Task: estimate the DFT-PBE result for CdZn2Te3 (P3m1) (uniaxial ε_[1-100] = +2%, ε⊥ = 0).
Answer: lowest optical phonon at the zone centre (negative if imaginary) 31.68 cm⁻¹

Q: What does DFT (r2SCAN) give for SnGeO4 (Cmmm) (+3% biaxial strain parallel to (010))?
A: The lowest optical phonon at the zone centre (negative if imaginary) is 160.6 cm⁻¹.

Task: estimate the DFT (r2SCAN) result for InGa2PAs2 (P3m1) (+3% uniaxial strain along [11-20]).
Answer: lowest optical phonon at the zone centre (negative if imaginary) 47.78 cm⁻¹

Q: What does PET-OMat-S (machine-learned potential) give for α-LiGaO2 (R-3m) (-1% uniaxial strain along [0001])?
A: The lowest optical phonon at the zone centre (negative if imaginary) is 189.9 cm⁻¹.

Q: What does optB88-vdW give for BaSnO2 (P4mm) (using the PbSnO2 cell parameters)?
A: The lowest optical phonon at the zone centre (negative if imaginary) is 110.3 cm⁻¹.

Task: estimate the PBE+D4 result for rock-salt cesium bromide (-1.5% biaxial strain parallel to (001)).
Answer: lowest optical phonon at the zone centre (negative if imaginary) 67.08 cm⁻¹

Q: What does SevenNet-l3i5 (machine-learned potential) give for La2ScAlO6 (P4/mmm)?
A: The lowest optical phonon at the zone centre (negative if imaginary) is -98.76 cm⁻¹.

Q: What does PET-OMat-S (machine-learned potential) give for CaCdSn2 (P4/mmm) (+2.4% biaxial strain parallel to (001))?
A: The lowest optical phonon at the zone centre (negative if imaginary) is 36.80 cm⁻¹.

Q: What does DFT (r2SCAN) give for AuZn (Fd-3m)?
A: The lowest optical phonon at the zone centre (negative if imaginary) is 93.14 cm⁻¹.

Q: What does DFT (r2SCAN) give for B2PN (P-4m2)?
A: The lowest optical phonon at the zone centre (negative if imaginary) is 428.2 cm⁻¹.

Q: What does MACE-MPA-0 (machine-learned potential) give for Li2NbBiO6 (R3)?
A: The lowest optical phonon at the zone centre (negative if imaginary) is 101.7 cm⁻¹.

Q: What does PET-OMAD-S (machine-learned potential) give for BaTaO3 (Pm-3m) (-1.5% biaxial strain parallel to (111))?
A: The lowest optical phonon at the zone centre (negative if imaginary) is 108.9 cm⁻¹.

Task: estimate the PET-MAD-S 1.6 (machine-learned potential) result for Cu2AuBi (F-43m).
Answer: lowest optical phonon at the zone centre (negative if imaginary) 47.12 cm⁻¹

Q: What does DFT-PBEsol give for Al2NP (Pmn21)?
A: The lowest optical phonon at the zone centre (negative if imaginary) is 83.33 cm⁻¹.

Task: estimate the PET-MAD-S 1.6 (machine-learned potential) result for Li2PdAu (Fm-3m).
Answer: lowest optical phonon at the zone centre (negative if imaginary) 117.6 cm⁻¹

Task: estimate the rigid-ion Morse (force field) result for rutile germanium dioxide (+0.8% axial strain in the [100] direction).
Answer: lowest optical phonon at the zone centre (negative if imaginary) 218.1 cm⁻¹